First-principles data

crystal & space group & system & functional & remark & result \\
\hline
α-quartz silicon dioxide & - & $\mathrm{H_{i}}$-$\mathrm{Ga_{Si}}$, lowest-energy configuration for each charge state & r²SCAN & the pair may not be bound; not checked against measurements & lowest principal value of the elastic dipole (positive if it expands the crystal) (charge -2, Fermi level at the valence band top) 1.6 eV; middle principal value of the elastic dipole (positive if it expands the crystal) (charge -2, Fermi level at the valence band top) 4.5 eV; highest principal value of the elastic dipole (positive if it expands the crystal) (charge -2, Fermi level at the valence band top) 7.8 eV \\
monoclinic hafnia & - & $\mathrm{Sn_{Hf}}$-$\mathrm{Al_{Hf}}$, lowest-energy configuration for each charge state & HSE & not checked against measurements & lowest principal value of the elastic dipole (positive if it expands the crystal) (charge -3, Fermi level at the valence band top) 2.0 eV; middle principal value of the elastic dipole (positive if it expands the crystal) (charge -3, Fermi level at the valence band top) 10.2 eV; highest principal value of the elastic dipole (positive if it expands the crystal) (charge -3, Fermi level at the valence band top) 27.7 eV \\
4H-SiC & P63mc & Be on Si's site next to interstitial O, in its lowest form at each charge & HSE & not checked against measurements & lowest principal value of the elastic dipole (positive if it expands the crystal) (charge 0) -8.2 eV; middle principal value of the elastic dipole (positive if it expands the crystal) (charge 0) 8.4 eV; highest principal value of the elastic dipole (positive if it expands the crystal) (charge 0) 20.0 eV \\
alpha-aluminum oxide & - & $\mathrm{H_{i}}$-$\mathrm{Hf_{Al}}$, lowest-energy configuration for each charge state & HSE & the supercell may bias an open shell's anisotropy; not checked against measurements & lowest principal value of the elastic dipole (positive if it expands the crystal) (charge -1, Fermi level at the valence band top) 10.4 eV; middle principal value of the elastic dipole (positive if it expands the crystal) (charge -1, Fermi level at the valence band top) 30.2 eV; highest principal value of the elastic dipole (positive if it expands the crystal) (charge -1, Fermi level at the valence band top) 33.7 eV \\
MgO & Fm-3m & Al on Mg's site next to a vacancy of Mg, in its lowest form at each charge & HSE & the supercell may bias an open shell's anisotropy; not checked against measurements & lowest principal value of the elastic dipole (positive if it expands the crystal) (charge 0) -3.9 eV; middle principal value of the elastic dipole (positive if it expands the crystal) (charge 0) -3.2 eV; highest principal value of the elastic dipole (positive if it expands the crystal) (charge 0) -1.3 eV \\
C-type yttria & - & $\mathrm{V_{O}}$-$\mathrm{N_{O}}$, in the most stable geometry along its diffusion pathway & HSE & a rival form or path lies close; not checked against measurements & lowest principal value of the elastic dipole (positive if it expands the crystal) (charge -1, Fermi level at the valence band top) 3.1 eV; middle principal value of the elastic dipole (positive if it expands the crystal) (charge -1, Fermi level at the valence band top) 4.5 eV; highest principal value of the elastic dipole (positive if it expands the crystal) (charge -1, Fermi level at the valence band top) 7.3 eV \\
cubic boron arsenide & - & $\mathrm{Sb_{i}}$, in the most stable geometry along its diffusion pathway & HSE & not checked against measurements & lowest principal value of the elastic dipole (positive if it expands the crystal) (charge +1, Fermi level at the valence band top) 25.4 eV; middle principal value of the elastic dipole (positive if it expands the crystal) (charge +1, Fermi level at the valence band top) 30.9 eV; highest principal value of the elastic dipole (positive if it expands the crystal) (charge +1, Fermi level at the valence band top) 49.8 eV \\
germanium-I & - & $\mathrm{Sn_{Ge}}$-$\mathrm{N_{Ge}}$, lowest-energy configuration for each charge state & r²SCAN & - & lowest principal value of the elastic dipole (positive if it expands the crystal) (charge -1, Fermi level at the valence band top) -10.2 eV; middle principal value of the elastic dipole (positive if it expands the crystal) (charge -1, Fermi level at the valence band top) -9.1 eV; highest principal value of the elastic dipole (positive if it expands the crystal) (charge -1, Fermi level at the valence band top) 7.5 eV \\
diamond cubic Si & Fd-3m & Au on Si's site next to interstitial vanadium (V, which isn't a vacancy), in its lowest form at each charge & r²SCAN & - & lowest principal value of the elastic dipole (positive if it expands the crystal) (charge -1, Fermi level at the valence band top) 2.4 eV; middle principal value of the elastic dipole (positive if it expands the crystal) (charge -1, Fermi level at the valence band top) 2.4 eV; highest principal value of the elastic dipole (positive if it expands the crystal) (charge -1, Fermi level at the valence band top) 9.9 eV \\
3C-gallium(III) phosphide & - & $\mathrm{V_{Ga}}$-$\mathrm{Mg_{Ga}}$, lowest-energy configuration for each charge state & HSE & not checked against measurements & lowest principal value of the elastic dipole (positive if it expands the crystal) (charge -2, Fermi level at the valence band top) -23.0 eV; middle principal value of the elastic dipole (positive if it expands the crystal) (charge -2, Fermi level at the valence band top) -0.5 eV; highest principal value of the elastic dipole (positive if it expands the crystal) (charge -2, Fermi level at the valence band top) 0.5 eV \\
β-silicon nitride & - & $\mathrm{Mg_{Si}}$-$\mathrm{Hf_{Si}}$, lowest-energy configuration for each charge state & HSE & the supercell may bias an open shell's anisotropy; not checked against measurements & lowest principal value of the elastic dipole (positive if it expands the crystal) (charge -1, Fermi level at the valence band top) 17.4 eV; middle principal value of the elastic dipole (positive if it expands the crystal) (charge -1, Fermi level at the valence band top) 37.7 eV; highest principal value of the elastic dipole (positive if it expands the crystal) (charge -1, Fermi level at the valence band top) 40.2 eV \\
zinc-blende GaAs & F-43m & As on Ga's site next to Cu on Ga's site, in its lowest form at each charge & DD-r²SCAN & - & lowest principal value of the elastic dipole (positive if it expands the crystal) (charge 0) -0.8 eV; middle principal value of the elastic dipole (positive if it expands the crystal) (charge 0) -0.8 eV; highest principal value of the elastic dipole (positive if it expands the crystal) (charge 0) -0.7 eV \\
wurtzite GaN & P63mc & Li on Ga's site next to interstitial H, in its lowest form at each charge & r²SCAN & not checked against measurements & lowest principal value of the elastic dipole (positive if it expands the crystal) (charge -1, Fermi level at the valence band top) 3.4 eV; middle principal value of the elastic dipole (positive if it expands the crystal) (charge -1, Fermi level at the valence band top) 3.4 eV; highest principal value of the elastic dipole (positive if it expands the crystal) (charge -1, Fermi level at the valence band top) 6.4 eV \\
HfSiO4 & I41/amd & La on Hf's site next to N on O's site, in its lowest form at each charge & r²SCAN & the supercell may bias an open shell's anisotropy; not checked against measurements & lowest principal value of the elastic dipole (positive if it expands the crystal) (charge 0) 27.4 eV; middle principal value of the elastic dipole (positive if it expands the crystal) (charge 0) 28.1 eV; highest principal value of the elastic dipole (positive if it expands the crystal) (charge 0) 32.5 eV \\
rutile GeO2 & P42/mnm & Cl on O's site next to a vacancy of O, in the lowest form on its migration path & r²SCAN & not checked against measurements & lowest principal value of the elastic dipole (positive if it expands the crystal) (charge +1, Fermi level at the valence band top) -2.0 eV; middle principal value of the elastic dipole (positive if it expands the crystal) (charge +1, Fermi level at the valence band top) 13.3 eV; highest principal value of the elastic dipole (positive if it expands the crystal) (charge +1, Fermi level at the valence band top) 20.4 eV \\
wurtzite AlN & P63mc & Ge on Al's site next to Hf on Al's site, in its lowest form at each charge & r²SCAN & not checked against measurements & lowest principal value of the elastic dipole (positive if it expands the crystal) (charge -2, Fermi level at the valence band top) 12.5 eV; middle principal value of the elastic dipole (positive if it expands the crystal) (charge -2, Fermi level at the valence band top) 28.3 eV; highest principal value of the elastic dipole (positive if it expands the crystal) (charge -2, Fermi level at the valence band top) 30.9 eV \\
rhombohedral LAO & R$\bar{3}$c & $\mathrm{Ca_{La}}$-$\mathrm{Ca_{La}}$, lowest-energy configuration for each charge state & HSE & rough, as the host's stress is far from linear; not checked against measurements & lowest principal value of the elastic dipole (positive if it expands the crystal) (charge 0) -6.6 eV; middle principal value of the elastic dipole (positive if it expands the crystal) (charge 0) 2.2 eV; highest principal value of the elastic dipole (positive if it expands the crystal) (charge 0) 4.4 eV \\
CaF2 & Fm-3m & Na on Ca's site next to Na on Ca's site, in its lowest form at each charge & DD-r²SCAN & the supercell may bias an open shell's anisotropy; not checked against measurements & lowest principal value of the elastic dipole (positive if it expands the crystal) (charge -1, Fermi level at the valence band top) -1.6 eV; middle principal value of the elastic dipole (positive if it expands the crystal) (charge -1, Fermi level at the valence band top) 3.4 eV; highest principal value of the elastic dipole (positive if it expands the crystal) (charge -1, Fermi level at the valence band top) 3.6 eV \\
wurtzite ZnO & P63mc & Ag on Zn's site next to Li on Zn's site, in its lowest form at each charge & DD-r²SCAN & not checked against measurements & lowest principal value of the elastic dipole (positive if it expands the crystal) (charge 0) 1.6 eV; middle principal value of the elastic dipole (positive if it expands the crystal) (charge 0) 3.1 eV; highest principal value of the elastic dipole (positive if it expands the crystal) (charge 0) 7.0 eV \\
monoclinic zirconium dioxide & P2$_{1}$/c & $\mathrm{F_{i}}$-$\mathrm{Sr_{Zr}}$, lowest-energy configuration for each charge state & DD-r²SCAN & not checked against measurements & lowest principal value of the elastic dipole (positive if it expands the crystal) (charge -3, Fermi level at the valence band top) 17.8 eV; middle principal value of the elastic dipole (positive if it expands the crystal) (charge -3, Fermi level at the valence band top) 18.7 eV; highest principal value of the elastic dipole (positive if it expands the crystal) (charge -3, Fermi level at the valence band top) 29.8 eV \\
zinc-blende aluminum arsenide & F$\bar{4}$3m & substitutional vanadium on the Al site, lowest-energy configuration for each charge state & DD-r²SCAN & not checked against measurements & lowest principal value of the elastic dipole (positive if it expands the crystal) (charge -1, Fermi level at the valence band top) 2.0 eV; middle principal value of the elastic dipole (positive if it expands the crystal) (charge -1, Fermi level at the valence band top) 2.0 eV; highest principal value of the elastic dipole (positive if it expands the crystal) (charge -1, Fermi level at the valence band top) 5.0 eV \\